Simulation summary

| Formula | System | Functional | Remark | Energy change from the stoichiometric interface (relative to O2 and N2 at 0 K, uncorrected) [eV per O replaced] |
|---|---|---|---|---|
| polar Pca2_1 ZrO2(001) slab between the (110) faces of two molybdenum electrodes shorted together | 8 cation planes thick, bcc Mo strained to fit the film, abrupt single-domain model, polarization counted from cubic fluorite, with 1/2 O removed and 1/2 N added for each outermost cation at its top interface, polarized toward the top interface | PBEsol with a finer k-mesh on r2SCAN+rVV10 geometries | not checked against measurements; includes any change in the interface's reconstruction | 1.82 |